DFT results

| formula | symmetry | system | theory | remark | result |
|---|---|---|---|---|---|
| InGaZnO4 (amorphous, low density, 5.24 g/cm³) | - | O atom (neighbours Zn at 1.87 Å (which has 4 O), Zn at 1.97 Å (4 O), In at 2.06 Å (5 O); 2.54 Å from the defect) at interstitial H (charge 0; as H on metal; nearest metals Zn at 1.7 Å, In at 2.2 Å, Zn at 2.5 Å, Ga at 2.8 Å and In at 3.1 Å) | HSE06 on r2SCAN geometries | a learned potential made the glass; the structure isn't a minimum in HSE06; this form is never the stable one in HSE06 | net s spin on the atom (in its PAW sphere) 0.004 electrons; net p spin on the atom (in its PAW sphere) 0.088 electrons |
| amorphous InGaZnO_x (In/Ga/Zn molar ratio 1/1/4) | - | Zn atom (bonded to 4 O; 2.92 Å from the defect) at an O vacancy (charge +2; the missing O was bonded to 2 In and 2 Zn; nearest metals Zn at 2.4 Å, In at 2.4 Å, In at 2.4 Å, Zn at 2.9 Å and Zn at 3.4 Å) | r²SCAN | not checked against measurements; a learned potential made the glass; without the cell's charged background, about 0.2 eV higher per unit of positive charge; with the core hole its sign may differ | initial-state Zn 1s binding-energy shift (relative to its element's mean in the defect-free film) 0.09 eV; initial-state Zn 1s binding-energy shift (relative to the same atom without the defect) 0.03 eV |
| amorphous InGaZnO_x (In/Ga/Zn molar ratio 2/1/1) | - | Ga atom (bonded to 4 O; 3.35 Å from the defect) at an O vacancy holding one H (charge +1; as H on metal; the missing O was bonded to 2 Ga and 1 Zn; nearest metals Ga at 1.9 Å, Zn at 1.9 Å, Ga at 2.4 Å, Ga at 2.4 Å and Ga at 3.4 Å) | r²SCAN | such values missed their lab check; a learned potential made the glass | quadrupole coupling C_Q of ⁷¹Ga 12.0 MHz; field-gradient asymmetry η 0.39 |
| zinc-blende Si0.5Ge0.5 | - | Si vacancy complexed with a P dopant on a Ge site (V_{Si}–P_{Ge}), atomically ordered alloy, defect with charge q = +1 | r²SCAN | such values missed their lab check; one k-point can split like atoms by about 0.3 eV | initial-state Ge 2p binding-energy shift from the perfect crystal (one atom 2.8 Å from the defect's centre) 0.52 eV; initial-state Ge 2p binding-energy shift from the perfect crystal (mean over 2 atoms 3.0 Å from the defect's centre) 0.71 eV; initial-state Ge 2p binding-energy shift from the perfect crystal (mean over 5 atoms 4.0 Å from the defect's centre) 0.22 eV |
| bare Au(111) | - | ordered monolayer of the thiol C7H8S (R-SH → RS* + ½ H2, R = benzyl) | optB88-vdW on rev-vdW-DF2 geometries | not checked against measurements; without the metal adatoms that real thiolates bind; without the herringbone reconstruction; a small difference, which magnifies errors | reaction energy per added molecule (on going from 3.43 to 3.92 per nm², negative if favourable) -1.0 eV; reaction energy per added molecule (on going from 3.92 to 4.58 per nm², negative if favourable) -1.6 eV |
| Al(110) surface carrying 6.7 adsorbed iodine atoms per nm², with no termination before adsorption | - | simulation cell with a 0.90 nm² cross-section parallel to the surface | r2SCAN+rVV10 | - | mean Bader charge (added I bonded to 1 Al) -0.68 e; mean I-Al bond length (added I bonded to 1 Al) 2.560 Å |
| amorphous InZnO_x (In/Zn = 1/3) | - | O atom (bonded to 1 In and 3 Zn; 2.93 Å from the defect) at an O vacancy holding two H (charge +2; as one H on metal and a hydroxyl; the missing O was bonded to 3 In and 1 Zn; nearest metals Zn at 2.1 Å, In at 2.1 Å, In at 2.2 Å, In at 2.7 Å and Zn at 2.8 Å) | HSE06 on r2SCAN geometries | such values missed their lab check; a learned potential made the glass | quadrupole coupling C_Q of ¹⁷O 3.39 MHz |
| insertion MoCl5(g) + SiH2(g) → Mo(SiH2Cl)Cl4(g) | - | - | PW6B95-D3(BJ)//ωB97X-D3(BJ) | the same calculation in ωB97M-V missed its lab check on transition metals' reaction enthalpies | reaction enthalpy at 298 K -295.8 kJ/mol |
| gas-phase reaction MoOCl3 + H2 → Mo(O)HCl2 + HCl | - | - | r2SCAN-D4//PBE0-D3(BJ) | not checked against measurements | reaction enthalpy at 298 K 93.6 kJ/mol |
| H-terminated Si(100)-(2×1) (one H per dimer atom) | - | C atom (in C5H6F3O2; bonded to 3 H and C) of reacted trifluoroacetylacetone (enol) (turned into C5H6F3O2 (with H from the slab, on Si)), surface coverage 0.85 nm⁻² | HSE06 ΔSCF on r2SCAN+rVV10 geometries | its lab check passed, but had no case like this; other products may be lower | core-level C 1s binding energy (from the vacuum level of the adsorbate-free surface, calibrated to one measured line) 289.98 eV |
| CH2NH* → CH2N* + H* on the Al-terminated θ-CuAl2(001) surface | - | - | harmonic transition-state theory on RPBE//rev-vdW-DF2 | - | log10 of the forward rate constant in s⁻¹ (200 °C) 0.3; log10 of the forward rate constant in s⁻¹ (300 °C) 2.6; log10 of the forward rate constant in s⁻¹ (400 °C) 4.2; log10 of the backward rate constant in s⁻¹ (300 °C, per site at unit coverages) 5.7; log10 of the reaction probability per collision from the gas (300 °C) -0.1 |
| β-Si3N4(0001) with 6.0 × 10^14 cm⁻² NH2 and 6.0 × 10^14 cm⁻² NH | - | etch step (*N)2(*NH)SiF + HF(g) + H2O(g) → (*N)(*NH)SiF2 + *NH + H2O(g) (HF breaking the Si-N back bond (to *N), with H2O as the proton's relay), simulation cell with a 1.50 nm² cross-section parallel to the surface | r2SCAN+rVV10 | the saddle covers only a later part of the step | lower bound on the transition state's imaginary frequency 74 cm-1 |
| gas-phase oxidative addition Mo(CH2CHCH2)Cp(CO) + SiH2Cl2 → Mo(CH2CHCH2)(SiH2Cl)CpCl(CO) | - | - | ωB97X-D3(BJ) | - | activation entropy at 298 K and 1 bar (from separated reactants, singlet path) -200.4 J/(mol K); zero-point contribution to the activation enthalpy (from separated reactants, singlet path) 7.4 kJ/mol |
| SiH2I2/CoSi2(111) (Si-terminated, Si precoverage 16.1 nm⁻²) | - | 1.12 nm² of surface per periodic cell | rev-vdW-DF2 | - | net Bader charge on the adsorbate 0.00 e; work function change on adsorption -0.29 eV; highest harmonic wavenumber of the adsorbate 2186 cm-1 |
| hydroxylated α-Al2O3(0001), with 15.3 bridging OH per nm² | - | surface O atom (bonded to H and Al, and to Si of the adsorbate; donating an H bond to O; 0.3 Å above the adsorbate-free surface's top heavy atom) beside intact adsorbed SiF4, coverage 0.73 per nm² | r2SCAN on r2SCAN+rVV10 geometries | a bond of the surface opens | Bader charge of O (ground state) -1.55 e; Bader charge of O (with the core hole, counting its charge) -0.94 e |
| rutile TiO2 | P4_2/mnm, No. 136 | Fe dopant on a Ti site (Fe_{Ti}), charge 0, spin 2, about D2h symmetry, nucleus: Ti with 6 O at 1.93 to 1.99 Å, 2.9 Å from the atom with the most spin, mean of 2 alike | HSE | hardly checked against measurements for such a metal | principal ⁴⁷Ti hyperfine value (smallest in size) -1.50 MHz; principal ⁴⁷Ti hyperfine value (middle in size) -1.72 MHz; principal ⁴⁷Ti hyperfine value (largest in size) -2.53 MHz; core-polarization part of the isotropic ⁴⁷Ti hyperfine coupling 0.11 MHz |
| LaF3 (0001) surface | - | top La atom (originally bonded to 9 F) carrying 1 CH3 (the surface has 1 F fewer), simulation cell with a 1.33 nm² cross-section parallel to the surface | r2SCAN+rVV10 | - | Bader charge of the La atom 2.34 e; total Bader charge of the ligands -0.65 e; outward displacement of the La atom -0.01 Å; length of the La atom's shortest bond to the surface 2.38 Å; number of the La atom's remaining bonds to the surface 8 |
| TiAl | P4/mmm, No. 123 | P trapped at a vacancy of Ti, P coordinated by 7 Ti and 5 Al, one Al displaced from its lattice site onto the Ti sublattice | RPBE on rescaled r2SCAN geometries | not checked against measurements; run without spin, though r2SCAN would give the crystal moments | binding energy of interstitial P to the vacancy (positive if they attract, without zero-point energy) 2.95 eV; binding energy of interstitial P to the vacancy (positive if they attract, with zero-point energy from r2SCAN) 2.99 eV |
| clean W(110) surface | - | tetrakis(dimethylamido)hafnium adsorbed on a full inhibitor layer of CF3COOH (bound by CF3COOH → C2OF3* + O* + ½ H2; 3.4 per nm²), cell footprint 1.48 nm² | r2SCAN+rVV10 | the adsorbed precursor is ionized, so this holds only at about one per cell | shortest distance from the molecule's H to the surface's W 2.32 Å; height of the precursor's Hf above the undisturbed layer's top heavy atom 1.8 Å; net Bader charge of the adsorbed molecule 0.49 e |
| InN | - | W at an interstitial site (W_{i}) | r²SCAN | - | Bader charge of the W atom (defect charge +4) 2.26 e |
| an isolated pair of neutral H and La atoms | - | lowest electronic state found | scalar-relativistic r2SCAN | - | energy of the next electron configuration found above the lowest (1.4 Å apart) 0.09 eV; energy of the next electron configuration found above the lowest (1.5 Å apart) 0.18 eV; energy of the next electron configuration found above the lowest (1.6 Å apart) 0.24 eV |
| Ge | - | vacancy (V_{Ge}), total magnetization (μB): 2 for q = -2, 1 for q = -3 | r²SCAN | the spin is unsure; one charge would lose its carrier to a band; depends on the cell's size; such values missed their lab check | emission width at 0 K (hole capture at charge -3) 0.04 eV |
| hydroxylated ZrO2(-111) in the monoclinic phase, with 4.5 bridging OH/nm² | - | MoCl5 adsorbed on a full inhibitor layer of aniline (bound by aniline + OH* → C6H6N* + H2O; 2.3 per nm²), less one molecule per cell,, cell footprint 1.33 nm² | rev-vdW-DF2//r2SCAN+rVV10 | not checked against measurements; includes a rearrangement of the surface | molecular adsorption energy (negative if bound) -2.05 eV |
| AlN | - | Al interstitial (Al_{i}), charge +2, spin 1/2, about C3v symmetry, nucleus: Al with 3 N at 1.83 Å and 6 Al at 2.41 Å, part of the defect and with the most spin | r2SCAN on HSE06 geometries | this charge is never the stable one | quadrupole coupling eQVzz/h of ²⁷Al -6.61 MHz; net spin on the atom (in its Voronoi cell) 0.381 electrons |